tetragonal In2SnTe [I-42d] was studied in DFT (PBEsol), where its bulk modulus equals 36 GPa.